DFT results

crystal & symmetry & case & method & remark & result \\
\hline
diamond cubic Si & - & interstitial vanadium atom, charge +1, spin 2, about D2d symmetry, nucleus: V with 10 Si at 2.47 to 2.75 Å, part of the defect and with the most spin & DD-PBE0 on HSE06 geometries & the ground state is unsure & Voronoi spin population of the atom 2.484 electrons \\
4H-SiC & P63mc & Cu on Si's site, 4H polytype, charge -2, spin 1/2, on the hexagonal site of Si, about Cs symmetry, nucleus: Cu with 4 C at 2.01 to 2.05 Å, part of the defect and with the most spin & PBEsol on HSE06 geometries & - & Voronoi spin population of the atom 0.321 electrons \\
low quartz (SiO2) & - & C_O-Ga_Si complex, charge -1, spin 1, about C1 symmetry, nucleus: Si with 3 O at 1.62 to 1.63 Å and 1 C at 1.77 Å, 1.77 Å from the atom with the most spin & DD-PBE0 on HSE06 geometries & - & Voronoi spin population of the atom 0.069 electrons \\
baddeleyite-type HfO2 & - & point defect B_i, charge +2, spin 1/2, about C1 symmetry, nucleus: Hf with 7 O at 2.05 to 2.27 Å, 2.91 Å from the atom with the most spin & HSE06 & this charge is never the stable one & Voronoi spin population of the atom 0.097 electrons; spin-up minus spin-down s occupation in the atom's PAW sphere 0.001 electrons; spin-up minus spin-down p occupation in the atom's PAW sphere 0.003 electrons; atomic d spin population ρ_d (PAW sphere) 0.066 electrons \\